CaSnS2 in P21/m, T/K = 300
functional: r2SCAN+rVV10
median free path of the heat carriers: 5.8 nm
median vg (heat carriers): 2.1 km s⁻¹
median heat-carrier lifetime: 3.1 ps

NiAs-type magnesium selenide, T/K = 600
functional: DFT-r2SCAN
median free path of the heat carriers: 5.1 nm
median vg (heat carriers): 2.8 km s⁻¹
median heat-carrier lifetime: 1.8 ps

anatase hafnium dioxide, T/K = 600
functional: DFT-r2SCAN
median free path of the heat carriers: 16 nm
median vg (heat carriers): 2.8 km s⁻¹
median heat-carrier lifetime: 4.6 ps

aluminium selenide in P3m1, T/K = 600
functional: r2SCAN+rVV10
median free path of the heat carriers: 16 nm
median vg (heat carriers): 2.6 km s⁻¹
median heat-carrier lifetime: 5.4 ps

SrCd2As2 in P-3m1, T/K = 300
functional: r2SCAN+rVV10
median free path of the heat carriers: 49 nm
median vg (heat carriers): 2.1 km s⁻¹
median heat-carrier lifetime: 22 ps

RbPt2S3 in R-3m, T/K = 300
functional: DFT-r2SCAN
median free path of the heat carriers: 17 nm
median vg (heat carriers): 1.7 km s⁻¹
median heat-carrier lifetime: 10 ps

Ca4Ta2O9 in P-3c1, at 600 K
functional: DFT-r2SCAN
median free path of the heat carriers: 19 nm
median vg (heat carriers): 2.9 km s⁻¹
median heat-carrier lifetime: 6.0 ps

La2SiO4(CN2) in P21/c, T/K = 300
functional: DFT-r2SCAN
median free path of the heat carriers: 7.3 nm
median vg (heat carriers): 2.4 km s⁻¹
median heat-carrier lifetime: 2.6 ps